DFT results

Formula & Symmetry & System & Method & Result \\
\hline
CaGa$_{2}$Sb$_{2}$O$_{7}$ & R32 & - & MACE-MPA-0 (machine-learned potential) & lowest optical phonon at the zone centre (negative if imaginary) 26.51 cm⁻¹ \\
CdGa$_{4}$P$_{4}$Se & R3m & -1% axial strain in the [0001] direction & r2SCAN meta-GGA & lowest optical phonon at the zone centre (negative if imaginary) 36.42 cm⁻¹; mean electronic relative permittivity 8.986; long-wavelength refractive index (mean over directions) 2.998 \\